| Formula | Symmetry | Case | Functional | Result |
|---|---|---|---|---|
| CrCoAs2 | Pmn21 | (100) facet, t_film = 5.2 Å | HSE06 hybrid DFT | work function Φ 4.58 eV |
| CuGe | P63/mmc | (10-10) surface, 13.1 Å film | GGA-PBEsol | calculated bandgap 0.00 eV |
| InAl3P3As | Pmm2 | neutral P-on-As antisite, 64-atom cell, from the pure elements | GGA-PBEsol | defect formation enthalpy ΔH_f -0.27 eV |
| Nb3TiC2Ge2 | P3m1 | - | r2SCAN meta-GGA | average DOS within approximately ±0.2 eV of the Fermi level 0.464 states/eV per atom |
| GaCu2Y3Mg3 | P-62m | - | r2SCAN meta-GGA | V/N 21.9 Å^3/atom |
| laurionite-type BaHOCl | - | (010) facet, t_film = 11.9 Å | GGA-PBEsol | E_vac − E_CBM 1.06 eV |
| WMo2Se3Te3 | Cm | sheet, 2 layers | vdW-DF-cx | electron band mass 0.52 m₀ |
| ordered In0.8Al0.2P0.4Sb0.6 | Imm2 | (010) facet, t_film = 8.8 Å | HISS+SOC | E_vac − E_CBM 3.81 eV |
| pseudobrookite TiSc2O5 | - | (001) facet, t_film = 10.0 Å | HSE03 | calculated bandgap 4.99 eV |
| VCuMgO4 | Cmcm | Ti replacing vanadium (Ti_V), sublattice concentration 1/6 | r2SCAN meta-GGA | cell spin magnetic moment 0.997 μ_B; highest spin moment of any atom 0.226 μ_B |
| TaVO4 | C2/m | neutral Ta on the vanadium site (Ta_V), 36-atom simulation cell | HSE06 hybrid DFT | calculated maximum gap around the Fermi energy 0.735 eV; calculated E_LUMO − E_HOMO 0.562 eV; cell spin magnetic moment 12 μ_B; highest spin moment of any atom 2.033 μ_B |
| PtPdNi2Ge4 | Pm | Ga substituting for Pt, 1 in 4 | r2SCAN meta-GGA | lattice parameter a 5.479 Å; lattice parameter b 3.588 Å; unit cell dimension c 6.088 Å; mean distance between the dopant and its 10 nearest neighbours 2.751 Å; relative change in volume per atom 1.199 % |